Computed values

InGaZnO4 (amorphous, quench rate = 270 K/ps), O atom (of a hydroxyl; neighbours Ga at 1.87 Å (which has 4 O), Zn at 2.09 Å (5 O), Ga at 2.29 Å (5 O); H at 0.980 Å; 0.98 Å from the defect) at interstitial H (charge -1; as a hydroxyl; nearest metals Ga at 2.3 Å, Ga at 2.3 Å, Zn at 2.4 Å, Zn at 2.5 Å and In at 3.2 Å)
functional: HSE06 ΔSCF on r2SCAN geometries
remark: a learned potential made the glass; metals trap two of the electrons, and in HSE06 such forms are almost never as stable as charge +1; includes a lasting rearrangement of the glass; without the cell's charged background, about 0.2 eV higher per unit of positive charge
ΔBE(O 1s) relative to the O mean in the defect-free film: 1.65 eV

dissociative attachment of a free electron to SOCl2 (gas phase, products SOCl⁻ and Cl)
functional: PBE0-D3(BJ)//ωB97X-D3(BJ)
remark: not checked against measurements; a ground state's spin is unsure
thermodynamic threshold (T = 0 K): 0.45 eV

cyclo[C(CH)CCHCHCH] adsorbed on Si-terminated IrSi(011) (axes b < a < c)
functional: rev-vdW-DF2
remark: this method missed its lab check
energy of formation from CH4(g) and H2(g): 6.82 eV

InP (space group F-43m), in tension along [210], other stresses relaxed
functional: r2SCAN
length of the most stretched In–P bond at 12.5% tensile strain: 2.656 Å
length of the most stretched In–P bond at 15% tensile strain: 2.684 Å
length of the most stretched In–P bond at 17.5% tensile strain: 2.713 Å
length of the most stretched In–P bond at 20% tensile strain: 2.743 Å
length of the most stretched In–P bond at 22.5% tensile strain: 2.773 Å
length of the most stretched In–P bond at 25% tensile strain: 2.798 Å

gaseous CFClBr, name: bromochlorofluoromethyl radical
functional: B2GP-PLYP-D3(BJ)//ωB97X-D3(BJ)
remark: not checked against measurements
vertical ionization energy: 8.98 eV
vertical first electron affinity: 0.72 eV
adiabatic EA: 2.12 eV
anion vertical electron detachment energy (VEDE): 3.36 eV

gas-phase dissociative ionization e⁻ + MoOCl(OEt) → MoOCl + OEt⁺ (rearranged) + 2 e⁻
functional: r2SCAN-D4//ωB97X-D3(BJ)
remark: not checked against measurements
thermodynamic threshold (T = 0 K): 10.45 eV

aqueous [Co(NH3)5(H2O)]²⁺, octahedral, quartet
functional: ωB97M-V/SMD//B3LYP-D4 with no outer waters
Co–N(ammine) Wiberg bond order: 0.19
Wiberg bond index for Co–O(aqua): 0.11

gas-phase dissociation MoCp2Cl → MoCpCl + Cp
functional: ωB97M-V//ωB97X-D3(BJ)
remark: not checked against measurements
bond dissociation energy at 0 K: 3.62 eV

HNMe2 adsorbed on amorphous HfO2 with 6.7 OH per nm², coverage 0.84 per nm², intact
functional: ωB97M-V//r2SCAN+rVV10
remark: not checked against measurements; one small patch, and a learned potential made the glass
adsorption energy, defined as E(adsorbate/surface) − E(surface) − E(free adsorbate): -1.42 eV

amorphous SiO2 with 4.1 OH per nm², HfCl4 adsorbed on a full inhibitor layer of 2,2,6,6-tetramethyl-3,5-heptanedione (enol) (bound by Hthd + OH* → C11H19O2* + H2O; 1.4 per nm²), less one molecule per cell,, 1.45 nm² cell
functional: transition-state theory on optB88-vdW//r2SCAN+rVV10
remark: not checked against measurements; one patch of a glass that a learned potential made; the slab has a lower form; with estimated vibrations
Arrhenius activation energy of molecular desorption at 250 °C: 1.48 eV
log10 of the rate constant for non-dissociative desorption in s⁻¹ at 150 °C: 0.0
log10 of the rate constant for non-dissociative desorption in s⁻¹ at 250 °C: 3.4
log10 of the rate constant for non-dissociative desorption in s⁻¹ at 350 °C: 5.7

amorphous Si3N4 film surface with NH2 and NH site densities of 4.3 and 4.3 nm⁻², respectively, reaction N-[C4H8O]* + RuCp2 → N-Ru(C5H5)* + [C4H8O]C5H5* (RuCp2 = bis(cyclopentadienyl)ruthenium) at a full inhibitor layer of butanal (bound by butanal → C4H8O*; 0.9 per nm²), 1.16 nm² cell, gas at 10 Pa
functional: transition-state theory on HSE06-D3(BJ)//r2SCAN+rVV10
remark: not checked against measurements; a higher saddle may lie on the way; from a constrained structure, not a true saddle; its edge-sharing tetrahedra may be unusually reactive; one patch of a glass that a learned potential made; the slab has a lower form; with estimated vibrations
log10 of the first-order rate constant for reaction of the adsorbed species, in s⁻¹, at 250 °C: -30.5

gas-phase reaction SnCl3(NC4H8) → SnCl3 + NC4H8, NC4H8: pyrrolidino
functional: PBE0-D3(BJ)
remark: not checked against measurements
enthalpy of bond dissociation at 298 K: 223.2 kJ/mol
ΔrS(298 K, 1 bar): 183 J/(mol K)

substitutional titanium (Ti_In) with additional hydrogen near the a-Al2O3/a-In3GaZn2O8 heterointerface, 2.3 Å into the amorphous In3GaZn2O8 from interface 1
functional: r2SCAN
remark: one site in one model; not checked against measurements
ΔE_pass relative to H2 molecules, E_F at mid-gap of a-In3GaZn2O8 (negative = exothermic): -1.50 eV

hydroxyl-terminated α-Al2O3(0001) at a bridging OH coverage of 15.3 nm⁻², Cl atom (in Cl3Zr; bonded to Zr; accepting an H bond from O; Cl-Zr 2.46 Å) of the adsorbed product of the step O-H* + ZrCl4 → O-ZrCl3* + HCl, coverage 0.73 per nm²
functional: PBEsol ΔSCF on r2SCAN+rVV10 geometries
remark: its lab check passed, but had no case like this; the product may have lower forms
Cl 2p3/2 BE (vs. E_vac of the adsorbate-free surface, one-point calibration to experiment): 202.43 eV

the transition state of the gas-phase ligand exchange SiF4 + AlH3 → SiHF3 + AlH2F, singlet path
functional: ωB97X-D3(BJ)
Al-F distance (forming bond): 1.83 Å
Mayer bond order (MBO) of the Al–F bond being formed: 0.56

interstitial N atom in the subsurface layers of the Ni/Si-terminated NiSi(111) slab, axes b < a < c, 1.3 N atoms/nm², most stable site up to 2.15 Å deep
functional: rev-vdW-DF2
remark: this method missed its lab check on pure metals
absorption energy of N relative to NH3(g) − 3/2 H2(g) (negative = exothermic): 1.71 eV
relative energy vs. surface N: 1.58 eV

YNi2 (space group Fd-3m), r2SCAN structure
functional: LAK
ballistic conductance per unit area across the (001) plane: 0.327 ×10¹⁵ S/m²
ballistic conductance per unit area across the (110) plane: 0.340 ×10¹⁵ S/m²
ballistic conductance per unit area across the (111) plane: 0.346 ×10¹⁵ S/m²

elementary step HCl_ad → Cl_ad + H_ad on the Ir(111) surface in the presence of 5.8 coadsorbed CO per nm², 1.03 nm² cell
functional: rev-vdW-DF2
remark: this method missed its lab check on clean surfaces' barriers; it binds differently on the clean surface
change in transition-state energy from the clean surface, with both energies relative to the gas: 0.05 eV

amorphous In-Zn oxide (In:Zn = 1:3), In atom (bonded to 5 O; 3.69 Å from the defect) (the lower in coupling of 2 such) at an O vacancy holding one H (charge -1; as H on metal; the missing O was bonded to 1 In and 3 Zn; nearest metals Zn at 1.5 Å, Zn at 1.7 Å, Zn at 1.8 Å, Zn at 2.6 Å and Zn at 2.9 Å)
functional: HSE06 on r2SCAN geometries
remark: such values missed their lab check, which had only other elements; a learned potential made the glass; metals trap two of the electrons, and in HSE06 such forms are almost never as stable as charge +1
quadrupole coupling constant C_Q of ¹¹⁵In: -306 MHz

antipolar orthorhombic (Pbca) Hf0.5Zr0.5O2 doped with 6.25 cat.% Al, charge-compensated by oxygen vacancies on 1.56% of the O sites, clamped to the polar phase's (001) plane at +3% biaxial strain, in its own lowest orientation, one quasi-random Hf15Zr15Al2O63 cell
functional: r2SCAN+rVV10
ECN of O: 3.3
average length of bonds to O: 2.136 Å

iridium interstitial in amorphous HfSiO4, charge -1, Fermi level at mid-gap, mean over cells' lowest sites
functional: r2SCAN
remark: not checked against measurements; a learned potential made the glass
solution energy with respect to elemental bulk Ir: 3.89 eV
E_sol vs. isolated Ir atom: -3.21 eV

gaseous Ti(OMe)4(thf), thf: tetrahydrofuran
functional: PBE0-D3(BJ)
minimum Ti-O distance from the central atom to a ligand: 1.798 Å
longest Ti-O bond length, centre to ligand: 2.356 Å
q(Ti) of the central atom, IAO: 1.52 e
atoms-in-molecules (AIM) charge of the central Ti atom: 2.34 e

Ti(NMe2)4 adsorbed on hydroxylated monoclinic ZrO2(-111), with 4.5 bridging OH per nm², coverage 0.75 per nm², intact
functional: r2SCAN+rVV10
remark: not checked against measurements; a bond of the surface opens
adsorption energy, defined as E(adsorbate/surface) − E(surface) − E(free adsorbate): -1.71 eV

gas-phase dissociative ionization e⁻ + PMe2(NCO) → PMe(NCO)⁺ + CH3 + 2 e⁻
functional: PBE0-D3(BJ)//ωB97X-D3(BJ)
remark: not checked against measurements
thermodynamic threshold (T = 0 K): 10.88 eV

pristine Mo(110), RuO4 adsorbed, 1.12 nm² cell
functional: RPBE//r2SCAN+rVV10
remark: not checked against measurements
energy of molecular adsorption, with negative values meaning bound: -6.55 eV

CH3CH* + O* → CH2CH* + OH* step on the (110) surface of W
functional: rev-vdW-DF2
remark: not checked against measurements
reaction energy relative to isolated adsorbed species, without coadsorbate interactions: 0.48 eV

amorphous form of In2O3, O atom (bonded to 4 In; 3.23 Å from the defect) at interstitial H (charge -1; as a hydroxyl; nearest metals In at 2.6 Å, In at 2.7 Å, In at 2.8 Å, In at 2.9 Å and In at 3.0 Å)
functional: r2SCAN
remark: not checked against measurements; a learned potential made the glass; metals trap two of the electrons, and in HSE06 such forms are almost never as stable as charge +1; includes a lasting rearrangement of the glass; without the cell's charged background, about 0.2 eV higher per unit of positive charge; with the core hole its sign may differ
O 1s BE shift (initial state only) vs. mean O BE of the defect-free film: 0.67 eV
initial-state oxygen 1s core-electron binding energy minus that of the same atom without the defect: 0.39 eV

amorphous In-Ga oxide (In:Ga = 1:1), In atom (bonded to 7 O at 2.05 to 2.42 Å), defect-free, quenched sample 1
functional: LAK on r2SCAN geometries
remark: such values missed their lab check, which had only other elements; a learned potential made the glass
quadrupole coupling constant C_Q of ¹¹⁵In: -315 MHz

Cl-terminated Si(100)-(2×1), one Cl per dimer atom, etch step (*Si)GeCl3 + HCl(g) → *SiH + GeCl4(g) (HCl breaking the last Ge-Si back bond; once the site has reacted with 2 Cl2; Ge in place of the reacting Si atom), 1.18 nm² cell
functional: HSE06-D3(BJ)//r2SCAN+rVV10
remark: not checked against measurements; includes the strain of a crowded layer
pre-reaction adsorption energy, negative for a bound state: -0.24 eV
energy change of reaction, separated reactants to products after desorption: -2.01 eV
reaction energy from the separated reactants to the adsorbed products, before desorption: -2.37 eV
E_des(product): 0.36 eV

dissociative ionization of gaseous BCl by electron impact to form B⁺ + Cl + 2 e⁻
functional: r2SCAN-D4//ωB97X-D3(BJ)
remark: not checked against measurements
thermodynamic threshold (T = 0 K): 14.02 eV

fragmentation Ta(NH3)Cl2(a) → TaCl2(a) + NH3(a) on (10-11)-oriented ε-TaN with nitrogen termination
functional: optB88-vdW//rev-vdW-DF2
remark: this method puts whole depositions too far uphill
reaction energy relative to isolated adsorbed species, without coadsorbate interactions: -0.48 eV

F on O's site in amorphous Ga-Zn oxide (Ga:Zn = 5:1), at an O site originally bonded to Ga at 1.83 Å, Ga at 1.84 Å, Ga at 1.92 Å
functional: DD-PBE0
remark: a learned potential made the glass; not checked against measurements; one site in one model; the ion has left its site, so it's more like an interstitial near a neutral vacancy
charge-state transition level (1+/1-) under the CBM: 0.76 eV